First-principles data

Q: What does r2SCAN+rVV10 give for hexagonal Sc10Ge3Te3 [P-62m, No. 189]?
A: The surface energy of the most stable facet and termination is 0.55 J/m2 and the WF of the most easily formed facet in its most stable termination is 3.46 eV.